{"formula": "rutile GeO2", "sg": "P42/mnm", "case": "As on Ge's site next to As on Ge's site, charge 0, atom: As with 6 O at 1.77 to 1.89 Å, part of the defect", "xc": "r²SCAN ΔSCF", "remark": "such values missed their lab check", "As 3d XPS chemical shift vs. As on the Ge site (q = +1) [eV]": -0.89, "initial-state contribution to the As 3d core-level shift relative to substitutional As on the Ge site in charge state +1 [eV]": -0.66, "final-state contribution to the As 3d core-level shift relative to As on the Ge site in charge state +1 [eV]": -0.23}
{"formula": "Al₂O₃/In₀.₅Ga₀.₅As(110)", "case": "As atom (bonded to 1 F at 1.89 Å, 1 Ga at 2.41 Å and 1 In at 2.65 Å; bonded to the added F; 0.7 Å into the In0.5Ga0.5As from the interface) at an As dangling bond (backed by two Ga and one In) with added F (charge 0; 0.9 Å into the In0.5Ga0.5As from the interface) in a stack", "xc": "r²SCAN ΔSCF on HSE06 geometries", "remark": "atoms' shifts narrowly missed their lab check; one small model of the interface; the alloy is an ordered stand-in", "As 3d binding energy shift with respect to the same atom without the defect [eV]": 0.53}
{"formula": "ZB GaAs", "case": "Ga antisite on the As site next to As-site O (GaAs–OAs), charge -1, atom: As with 4 Ga at 2.43 to 2.48 Å, 3.9 Å from the defect", "xc": "r²SCAN ΔSCF", "remark": "such values missed their lab check; one k-point can split like atoms by about 0.3 eV", "ΔEB(As 3d) relative to the perfect crystal [eV]": -0.38, "initial-state term of ΔEB(As 3d) (defective minus perfect crystal) [eV]": -0.36, "final-state term of the As 3d CLS (referenced to the defect-free bulk) [eV]": -0.02}
{"formula": "CuAu-I ordered InGaAs2", "sg": "P-4m2", "case": "Be on Ga's site next to interstitial H, In and Ga in alternate (001) planes (the real alloy is mostly random), charge 0, atom: As with 1 Be at 2.22 Å, 1 Ga at 2.46 Å and 2 In at 2.62 Å, 2.2 Å from the defect", "xc": "PBEsol ΔSCF on r²SCAN geometries", "remark": "such values missed their lab check; one k-point can split like atoms by about 0.3 eV", "ΔEB(As 3d) relative to the perfect crystal [eV]": -0.12}
{"formula": "cubic BAs", "case": "B-site Be next to B-site Si (BeB–SiB), charge 0, atom: As with 2 B at 2.04 Å, 1 Be at 2.13 Å and 1 Si at 2.26 Å, 2.1 Å from the defect", "xc": "PBEsol ΔSCF on r²SCAN geometries", "remark": "such values missed their lab check; one k-point can split like atoms by about 0.3 eV", "ΔEB(As 3d) relative to the perfect crystal [eV]": -0.34}
{"formula": "Ge-I", "case": "substitutional As impurity next to a substitutional S impurity (AsGe–SGe), at the measured lattice, charge +1, atom: As with 3 Ge at 2.45 Å, part of the defect", "xc": "HSE06 ΔSCF on r²SCAN geometries", "remark": "such values missed their lab check; one k-point can split like atoms by about 0.3 eV", "As 3d XPS chemical shift vs. As on the Ge site (q = +1) [eV]": -0.94}
{"formula": "cubic AlAs", "case": "H in an interstitial position next to H in an interstitial position (Hᵢ–Hᵢ), charge 0, atom: As with 4 Al at 2.46 to 2.49 Å, 2.5 Å from the defect", "xc": "PBEsol ΔSCF on r²SCAN geometries", "remark": "such values missed their lab check; one k-point can split like atoms by about 0.3 eV", "ΔEB(As 3d) relative to the perfect crystal [eV]": 0.01}